Calculations on the second transition state in the aqueous oxidation of the Si-Ge bond of SiH2(GeH3)-GeH3 (a cluster model of SiGe) by HO2⁻ (3 further explicit waters, etchant at 1 mol/L, multistep oxidation; at this point: Ge-O forms, Si-Ge breaks and O-O breaks) with B3LYP-D4/C-PCM yield a length of the Si–Ge bond to the leaving group of 2.625 angstrom and an imaginary frequency magnitude of 459 cm^-1.
Calculations on a Zn atom (bonded to 4 O; 2.04 Å from the defect) at an O vacancy (charge 0; the missing O was bonded to 2 In and 1 Zn; nearest metals In at 1.8 Å, In at 1.9 Å, Zn at 2.0 Å, Ga at 3.0 Å and Zn at 3.4 Å) in amorphous InGaZnO4 generated with a cooling rate of 3 K/ps with DFT (r2SCAN) (remark: not checked against measurements; a learned potential made the glass; with the core hole its sign may differ) yield a ΔE_B(Zn 1s, initial state) with respect to the pristine-film Zn average of 0.45 eV and an initial-state Zn 1s core-level binding energy shift relative to the same atom in the defect-free structure of 0.54 eV.
With r2SCAN+rVV10, we obtain for the reaction O-H* + HfCp(NMe2)3 → O-Hf(C5H5)(NMe2)2* + HNMe2 (HfCp(NMe2)3 = (cyclopentadienyl)tris(dimethylamido)hafnium) at a full inhibitor layer of hexanethiol (bound by HexSH + OH* → C6H13S* + H2O; 4.2 per nm²), less one molecule per cell, on a-HfO2 with a surface OH coverage of 6.7 per nm² (1.19 nm² cell) (remark: not checked against measurements; a surface atom is drawn up, over an unknown barrier; one patch of a glass that a learned potential made) a final-state energy with products adsorbed, relative to reactants at infinite separation of 0.29 eV and a ΔE_rxn (separated reactants → separated products) of 0.38 eV.
With LAK on r2SCAN geometries, we obtain for Al-substituted SiGe (F-43m, 3.7% Al occupancy on the Ge site, 8.7×10²⁰ cm⁻³) (ordered alloy, periodic array of neutral dopants, at the undoped r2SCAN lattice, no spin-orbit coupling) (remark: the same calculation in HSE06 missed its lab check) a computed band-gap change ΔE_g for jellium hole doping of the pure host to the same carrier concentration of 0.018 eV, a hole optical effective mass (undoped host, same hole concentration, jellium background) of 0.343 mₑ and an unscreened free-carrier plasma energy of the dopant-free host under p-type jellium doping to the same carrier concentration of 1.87 eV.
With transition-state theory on r2SCAN+rVV10, we obtain for the ligand transfer F* + Sn(acac)2 → acac* + SnF(acac), which hands acac to a top Si atom (originally bonded to 3 N and 1 F) on β-Si3N4(0001) surface terminated with 6.0 F and 6.0 NH per nm² (1.50 nm² cell) (remark: this method missed its lab check on barriers; a lower path may exist) a log10 of the unimolecular rate constant in s⁻¹ at 150 °C, adsorbed state to transition state of -11.3, a log10 of the unimolecular rate constant in s⁻¹ at 250 °C, adsorbed state to transition state of -6.7 and a log10 of the unimolecular rate constant in s⁻¹ at 350 °C, adsorbed state to transition state of -3.5.
With ωB97M-V//ωB97X-D3(BJ), we obtain for gaseous RhOI⁻ (anion of: iodooxorhodium) a 2S+1 (ground state) of 4.
With PBEsol ΔSCF on HSE06 geometries, we obtain for a Si atom (bonded to 2 O at 1.61 to 1.63 Å and 2 Si at 2.32 to 2.35 Å; 2.3 Å from the defect's centre; 1.3 Å into the Si from the interface) at a regular Si-Si bond with added H (charge 0; spin moment 1 μB; 1.8 Å into the Si from the interface) in a stack of (001)Si/SiO2 structure (model no. 2) (remark: atoms' shifts narrowly missed their lab check; one small model of the interface; the mean of any spin-split line; atoms move off their sites; the passivant doesn't stay bonded at the defect; the named bond stays whole, and another breaks; the frozen core made Si's shifts 12% too large in test molecules) a Si 2p binding energy minus its mean over interior atoms of the silicon without the defect of 1.37 eV.
Calculations on an ordered monolayer of the sulfonic acid C6H6O3S (R-SO3H → RSO3* + ½ H2, R = phenyl) on bare Cu(111) (5.21 molecules per nm², 2 per cell) with BEEF-vdW on rev-vdW-DF2 geometries (remark: not checked against measurements) yield a per-molecule reaction energy ΔE_r (from the uncoated surface and gaseous reactant, ΔE_r < 0 favorable) of -0.03 eV and a Φ_bare of 4.99 eV.
Calculations on the reaction Si-CH3 + HF → Si-F + CH4 of one molecule with one Si-CH3 bond in organosilicate glass (SiCOH) with CH3/Si = 2/3 (Si27C18O45H54 model) (at one 1.83 Å bond picked for a low transition state, with the attacked Si bonded to 3 O and 1 C, and the leaving C to 3 H and 1 Si at angles of 110°, 111° and 113° to the bond, at the transition state) with r2SCAN+rVV10 (remark: the glass is a bond-switching model) yield an atoms-in-molecules (AIM) charge on the Si undergoing attack of 3.20 e, an AIM charge on the departing carbon atom of -0.76 e, a QTAIM charge of the molecule's F atom of -0.79 e and an AIM charge on the hydrogen atom being transferred of 0.50 e.
With r2SCAN+rVV10, we obtain for magnesium-doped ZrO2 in the polar Pca2_1 phase, Mg on 3.12% of cation sites with compensating V_O on 1.56% of O sites ((001) film at 0% biaxial strain, one quasi-random Zr31MgO63 cell, single domain, axis 1 the long one and 3 along the polarization as counted from fluorite) (remark: not checked against measurements) a d33,f (clamped film, out-of-plane) of -3.93 pm/V.
With a collision-limit estimate on r2SCAN-D4//PBE0-D3(BJ), we obtain for the gas-phase reaction Mg(acac)2(OMe2) → Mg(acac)2 + Me2O (acac: acetylacetonato) (remark: not checked against measurements) a log10 of the upper-bound first-order rate constant (s⁻¹) in the high-pressure limit at 200 °C of 12.7.
With LAK on r2SCAN geometries, we obtain for an O atom (bonded to 3 In and 1 Ga; 2.98 Å from the defect) at an O vacancy holding two H (charge 0; as two H on metals; the missing O was bonded to 4 In; nearest metals In at 2.1 Å, In at 2.2 Å, In at 2.6 Å, In at 2.6 Å and In at 3.5 Å) in a-InGaO (In:Ga = 2:1) (remark: such values missed their lab check; a learned potential made the glass) a ¹⁷O quadrupole coupling C_Q (eQV_zz/h) of 1.86 MHz.
Calculations on the reaction B(C2H5)3(g) → B(C2H5)2* + C2H5* (dissociative adsorption; B(C2H5)2 goes to the N atom and C2H5 to the In atom) at two bonded surface atoms (bare In and bare N) on clean InN (10-10) facet (1.61 nm² cell) with HSE06-D3(BJ)//r2SCAN+rVV10 (remark: not checked against measurements) yield an E_ads before reaction (negative = bound) of -2.01 eV and an overall reaction energy, from the separated reactants to the product of -3.10 eV.
Calculations on gaseous CoCl(PH3) (name: chloro(phosphine)cobalt) with ωB97M-V//ωB97X-D3(BJ) (remark: not checked against measurements) yield an EA (adiabatic) of 0.66 eV.
With r2SCAN+rVV10, we obtain for the reaction Al-N + H2O → Al-OH + H-N of one molecule with one Al-N bond in amorphous AlN (at one 1.83 Å bond picked as typical, with the attacked Al bonded to 4 N, and the leaving N to 4 Al at angles of 104°, 108° and 114° to the bond, in the product) (remark: a learned potential made the glass; other bonds change too; the molecule falls apart with no barrier; the attacked bond doesn't fully break) a separation between the Al under attack and the departing N of 1.87 angstrom, an Al–O distance (attacked atom to the molecule's O) of 1.77 angstrom, a separation between the incoming molecule's O and the transferred H of 2.34 angstrom and a separation between the departing nitrogen and the hydrogen being transferred of 1.02 angstrom.
Calculations on Co [P6_3/mmc] (in compression along [0001], other stresses relaxed) with DFT-PBEsol yield a relative volume change at 12% compressive strain of -4.5 %, a relative volume change at 14% compressive strain of -4.4 %, a relative volume change at 16% compressive strain of -3.6 %, a relative volume change at 17% compressive strain of -3.0 % and a relative volume change at 18% compressive strain of -1.8 %.
Calculations on the H-N pair (H_i–N_O) in Si2N2O [Cmc2_1] (charge +1, spin 1/2, about Cs symmetry, nucleus: H with 1 N at 1.03 Å, part of the defect, 1.03 Å from the atom with the most spin) with r2SCAN on HSE06 geometries yield an isotropic ¹H HFCC a_iso of -34.1 MHz, an axial component b of the ¹H hyperfine tensor (with A∥ = a + 2b) of 17.6 MHz and a N↑ − N↓ in the atom's Voronoi cell of 0.020 electrons.
Calculations on the surface reaction Ru(CH2CHCH2)2_ads → Ru(CH2CHCH2)(CH2CCH2)_ads + H_ads on single-crystal Ru(0001) with r2SCAN+rVV10//rev-vdW-DF2 (remark: the same calculation in rev-vdW-DF2 missed its lab check; the barrier may be far too high, as the path may not begin at the reactant's lowest pose) yield an activation energy from the adsorbed reactant of 0.68 eV.
Calculations on aqueous [Cr(NH3)(H2O)5]³⁺ (octahedral, quartet) with B3LYP-D4/C-PCM with no outer waters yield a chromium–nitrogen bond distance for the ammine ligand of 2.041 angstrom, a shortest Cr–O(water) distance of 2.000 angstrom and a Cr–H2O bond length (max) of 2.026 angstrom.
With LC-ωPBE-D3(BJ)/SMD//B3LYP-D4, we obtain for the aqueous cleavage of the Si-O bond of SiF3-OGe(OH)3 (a cluster model of SiGe's oxide) by F⁻ (3 further explicit waters, etchant at 1 mol/L, associative path) (remark: this method missed its lab check) a Gibbs free energy barrier at 25 °C (largest rise from the reactants or any preceding minimum) of 35.6 kJ/mol and a decadic logarithm of the Eyring–Polanyi rate per bond in s⁻¹ at 25 °C with etchant at 1 mol dm⁻³ of 6.6.
Calculations on the gas-phase dissociative ionization e⁻ + YCl3(NHMe2) → YCl2(NHMe2) + Cl⁺ + 2 e⁻ with ωB97M-V//ωB97X-D3(BJ) (remark: not checked against measurements) yield a thermochemical threshold E_th(0 K) of 18.78 eV.
With B2GP-PLYP-D3(BJ)//ωB97X-D3(BJ), we obtain for the gas-phase dissociative electron attachment e⁻ + SiMe2(SH) → SiMe2 + SH⁻ (remark: not checked against measurements) a thermochemical threshold E_th(0 K) of 0.72 eV.
Calculations on the gas-phase reaction Sr(NEt2)2 → Sr(NEt2) + NEt2 with a collision-limit estimate on r2SCAN-D4//PBE0-D3(BJ) (remark: not checked against measurements) yield a log10 of the upper-bound first-order rate constant (s⁻¹) in the high-pressure limit at 200 °C of -8.4, a log10 of the upper-bound first-order rate constant (s⁻¹) in the high-pressure limit at 300 °C of -3.7 and a log10 of the upper-bound first-order rate constant (s⁻¹) in the high-pressure limit at 400 °C of -0.3.
With ωB97X-D3(BJ), we obtain for gaseous HfOCl⁺ (singlet, cation of: chlorooxohafnium) a Hf–O distance of 1.701 angstrom, a Hf–Cl distance of 2.275 angstrom and a ∠Cl–Hf–O of 108 degrees.
Calculations on a bilayer of MoSSe (Se-Mo-S from the bottom) on MoSe2 sliding from AbA BcB to AbA CaC stacking (sites lettered from the bottom, anions in capitals, strained to a common lattice) with HSE06-D3(BJ) on r2SCAN+rVV10 geometries (remark: not checked against measurements) yield a change in the electrostatic potential offset (upper vacuum plateau minus lower) of 80.9 mV and a 2D switchable OOP polarization (half the absolute change in dipole moment per area) of 0.358 pC/m.
Calculations on Ti replacing Ge in alpha-GeTe [R3m] (with the pure elements as reservoirs) with rev-vdW-DF2 with HSE06 band edges (remark: not checked against measurements) yield a midgap formation energy of -0.28 eV and a ground-state defect charge for E_F − E_V = E_g/2 of 2 e.
With LAK on r2SCAN geometries, we obtain for an O atom (bonded to 1 In and 3 Zn; 3.71 Å from the defect) at interstitial H (charge -1; as a hydroxyl; nearest metals Zn at 2.3 Å, Zn at 2.5 Å, Zn at 2.6 Å, In at 2.7 Å and Zn at 3.0 Å) in a-InZnO (In:Zn = 1:3) (remark: such values missed their lab check; a learned potential made the glass; it may ionize in a larger cell; metals trap two of the electrons, and in HSE06 such forms are almost never as stable as charge +1) a ¹⁷O quadrupole coupling C_Q (eQV_zz/h) of -1.70 MHz.
Calculations on zinc blende GaN with Sc on 20.8% of the cation sites (stress-free, one quasi-random Ga38Sc10N48 cell) with DFT-PBEsol yield a lattice parameter a of 4.571 angstrom.
Calculations on the gas-phase dissociation WCl5(NCO) → WCl4(NCO) + Cl with ωB97M-V//ωB97X-D3(BJ) (remark: not checked against measurements; far from the other functionals) yield a bond dissociation energy (BDE) at 0 K of 1.96 eV.
With B2GP-PLYP-D3(BJ)//ωB97X-D3(BJ), we obtain for the gas-phase dissociative electron attachment e⁻ + AcOH → CH3CO⁻ + OH (parent molecule: acetic acid) (remark: not checked against measurements) a thermochemical threshold E_th(0 K) of 4.27 eV.
With r2SCAN with semicore states, we obtain for a Ga atom (bonded to 4 O at 1.81 to 1.91 Å) in amorphous InGaZnO_x (In/Ga/Zn molar ratio 2/3/1) (defect-free, quenched sample 1) (remark: such values missed their lab check; a learned potential made the glass; the sign means little, as η is near 1) a ⁷¹Ga quadrupole coupling C_Q (eQV_zz/h) of -10.5 MHz.
With PBEsol + a Boltzmann size-effect model, we obtain for L12 Al3Lu (averaged over orientations, single crystal with fully diffuse surfaces) (remark: not checked against measurements; its bulk resistivity comes from a calculation that missed its lab check) a thin-film resistivity at 295 K and 5 nm thickness of 18.8 μΩ·cm, a thin-film resistivity at 295 K and 10 nm thickness of 13.4 μΩ·cm, a thin-film resistivity at 295 K and 20 nm thickness of 10.4 μΩ·cm and a thin-film resistivity at 295 K and 50 nm thickness of 8.52 μΩ·cm.